Calculated properties

An atomically thin sheet of ordered Al0.25In0.5Ga0.25Se was studied in PET-MAD-S 1.6 (machine-learned potential), where its energy of mixing from In3GaSe4 and Al3GaSe4 as such sheets equals -4.027 meV/atom.